Simulation summary

With PBEsol on HSE06 geometries, we obtain for the F-Zn pair (F_i–Zn_Si) in silicon (charge +1, spin 1, about Cs symmetry, nucleus: Si with 4 Si at 2.36 to 2.37 Å, 3.69 Å from the atom with the most spin, mean of 6 alike) (remark: the ground state is unsure; not fully relaxed; sensitive to the k-mesh) a Voronoi spin population of the atom of 0.024 electrons.